DFT results

Au2HfIn intermetallic [Fm-3m], (111)-oriented surface by r2SCAN meta-GGA → surface energy per unit area 0.94 J m-2
K3Cu2Au11 [P21/m], (001) surface by DFT (PBEsol) → surface energy per unit area 0.31 J m-2
Cd3TeSe2(11-21) surface [P3m1] by r²SCAN+rVV10 → surface energy per unit area 0.48 J m-2
ZrGa2Ge (zirconium gallium germanide) [Cmcm], (010)-oriented surface by r2SCAN meta-GGA → surface energy per unit area 1.03 J m-2
LiPa2TaO8 (lithium protactinium tantalum oxide) [P-42m], (221)-oriented surface by r2SCAN meta-GGA → surface energy per unit area 0.98 J m-2
MnGa4Al [I4/mcm], (101) surface by r2SCAN meta-GGA → surface energy per unit area 0.92 J m-2
MgMnTeO6(0001) surface [P312], same facet, different termination by r²SCAN+U (remark: may be polar) → surface energy per unit area 1.66 J m-2
CaBe2Te2 (calcium beryllium telluride) [R-3m], (10-14)-oriented surface by r²SCAN+rVV10 → surface energy per unit area 0.39 J m-2